Task: estimate the rev-vdW-DF2 result for RuO(C6H6)* → RuO* + C6H6* on Ru(10-11) (remark: this method missed its lab check; close to its periodic image, so may depend on the cell's size).
Answer: forward activation barrier from the adsorbed reactant 0.10 eV

Q: What does RPBE//rev-vdW-DF2 give for the dissociation of adsorbed CHC(O)CH2O into adsorbed CH2C(CH)O and O on Cu(111)?
A: The forward activation barrier from the adsorbed reactant is 1.09 eV.

Q: What does optB88-vdW//rev-vdW-DF2 give for the reaction Mo((CH3)3CN)2(N(CH3)2)2* → Mo((CH3)3CN)2(N(CH3)2)* + N(CH3)2* on Mo(110) precovered with 4.6 O per nm² (1.75 nm² cell) (remark: the same calculation in rev-vdW-DF2 missed its lab check on clean surfaces' barriers)?
A: The forward activation barrier from the adsorbed reactant is 0.59 eV, the apparent activation barrier, referenced to the gas-phase reactant is -3.59 eV and the coverage-induced shift of the transition-state energy from its clean-surface value, both relative to the gas phase is 0.42 eV.

Task: estimate the RPBE//rev-vdW-DF2 result for conversion of the ring species cyclo[CH(O)CHCHCHCHCH]* to cyclo[CCHCH(O)CHCHCH]* with release of H* onto Ir(211).
Answer: forward activation barrier from the adsorbed reactant 0.93 eV